Computed values

SevenNet-l3i5 (machine-learned potential) predicts that MoPb3O8 in Immm has a cell volume per atom of 15 Å³ per atom. HSE gives the (100) surface of BaRuIrAs2 in I-4m2 (4.1 Å film) a calculated band-gap energy of 0.0 eV. r²SCAN predicts that a neutral Ga vacancy (site 2 of 4) in Ga4N3As in Pm (32-atom cell) (remark: doubtful: the result may have an error that comes from the set-up or the analysis) has an average outward breathing displacement of the defect's nearest neighbours of 0.356 Å. r²SCAN predicts that substitutional arsenic on the tin site (As(Sn)) in Sn3Ti5 in #193 (16.7% As-doped) has an electronic DOS in a window of about ±0.4 eV centered on the Fermi energy of 0.814 states/eV per atom. SevenNet-0 (machine-learned potential) predicts that substitutional boron on the carbon site (B(C)) (next to 4 Hf and 2 Zr) in Zr2HfC3 in #139 (1-in-15 replacement) has a substitution energy E_sub of 1.0 eV. LDA (VWN) gives AgIBr2(100) surface in #12 (thickness t = 3.7 Å) a calculated smallest valence-to-conduction band gap at the same k-point of 0.782 eV. vdW-DF-cx predicts that a neutral aluminum antisite on the germanium site (Al(Ge)) in AlNi4Ge in #26 (24-atom host supercell) has an electronic DOS in a window of about ±0.4 eV centered on the Fermi energy of 0.560 states/eV per atom. PBEsol+DMFT predicts that Ni2Hf2Mg(100) surface in #127 (thickness t = 3.6 Å) has a calculated band-gap energy of 0.0 eV. r²SCAN predicts that the (100) surface of Pt7Ga2Sn in I4/mmm (8.1 Å film) has an electronic DOS in a window of about ±0.2 eV centered on the Fermi energy of 0.472 states/eV per atom. vdW-DF3-opt2 predicts that Rh3W(311) surface in #221 (thickness t = 10.4 Å) has an electronic DOS in a window of about ±0.2 eV centered on the Fermi energy of 0.865 states/eV per atom. r²SCAN+rVV10 predicts that the (010) surface of Hf2N2O in P21/m (3.4 Å film) has a calculated band-gap energy of 2.5 eV. r²SCAN gives Ni4FeZr in #216 a cell volume per atom of 13 Å³ per atom. HSE gives BiGa2Mg4SbN8 in #6 a calculated band-gap energy of 1.4 eV. GGA-PBEsol gives substitutional iron on the manganese site (Fe(Mn)) (next to 6 Mn, 6 V and 2 W) in Mn4WV3 in #47 (1-in-16 replacement) an electronic DOS in a window of about ±0.4 eV centered on the Fermi energy of 0.834 states/eV per atom, a spin polarisation in the vicinity of the Fermi level of 6.27 %, a net spin magnetization integrated over the cell of 0.926 μ_B and a maximum spin magnetic moment on a single atom of 0.841 μ_B. GGA-PBEsol predicts that Bi2GaIn in #12 has an electronic DOS in a window of about ±0.2 eV centered on the Fermi energy of 0.462 states/eV per atom. N12 predicts that Pd2Pt3(110) surface in #139 (thickness t = 5.8 Å) (remark: doubtful: it includes the strain energy of another functional's geometry) has a surface formation energy of 1.9 J/m^2. HSE gives the (110) surface of In2PSb in Amm2 (9.1 Å film) an E_vac − E_F of 4.5 eV. r²SCAN gives Zn substituting for Au in A15 Ta3Au in Pm-3n (1 in 8) a substitution energy E_sub of 0.1 eV. r²SCAN+D3(BJ) predicts that a neutral vacancy on the rhodium sublattice (V(Rh)) in RhSi2 in #64 (48-atom host supercell) has an electronic DOS in a window of about ±0.4 eV centered on the Fermi energy of 0.289 states/eV per atom. r²SCAN gives Sb substituting for As in La4Ge2As in I-42d (1 in 4) an a of 9.396 Å, a lattice constant c of 9.352 Å, an average distance from the dopant site to its 8 nearest neighbors of 3.328 Å and a volumetric strain based on volume per atom of 1.418 %. GGA-PBEsol predicts that Sc6RuTe2 in P-62m has an electronic DOS in a window of about ±0.4 eV centered on the Fermi energy of 0.967 states/eV per atom. GGA-PBEsol gives substitutional hafnium on the platinum site (Hf(Pt)) in 1T-platinum(IV) selenide in #164 (1-in-9 replacement) an electronic DOS in a window of about ±0.4 eV centered on the Fermi energy of 0.143 states/eV per atom. optB88-vdW predicts that substitutional lithium on the lead site (Li(Pb)) (site 2 of 5) in Sn2Pb5Se2Te5 in #8 (1-in-15 replacement) (remark: doubtful: it includes the strain energy of another functional's geometry) has a substitution energy E_sub of -0.3 eV. DFT-LDA predicts that CdCu2O4 in #88 has a formation energy per atom of -0.9 eV atom⁻¹. r²SCAN predicts that SnSrS2(100) surface in #31 (thickness t = 10.4 Å) has an ionisation energy of 3.9 eV. HISS predicts that SrKSb in #194 has a calculated band-gap energy of 1.3 eV. rev-vdW-DF2 predicts that manganese disulphide (MnS2) in #186 has an a of 3.296 Å, a lattice constant c of 11.10 Å, a volumetric mass density of 3.787 g/cc, an average nearest-neighbor distance of 2.321 Å and an average spacing between neighboring layers of 5.550 Å. Measurements on MnS2 (hauerite, Pa-3) find a density of 3.5 g/cm³. vdW-DF gives Mg5SSe4(010) surface in #71 (thickness t = 10.8 Å) an electron affinity (EA) of 3.0 eV. BEEF-vdW predicts that Ag3Cu5Rb2Fr6 in #69 (remark: doubtful: it includes the strain energy of another functional's geometry) has an E_mix (ref. Fr3RbAg4 and Fr3RbCu4, both Pmmm) of 1.425 meV/atom. r²SCAN gives Ag4SiSe4(010) surface in #8 (thickness t = 8.8 Å) an electron affinity (EA) of 5.2 eV. r²SCAN predicts that AlAg3Au4(110) surface in #123 (thickness t = 4.2 Å) has a surface formation energy of 1.0 J/m^2. r²SCAN+SOC gives BiSc2S in #166 a cell volume per atom of 22 Å³ per atom.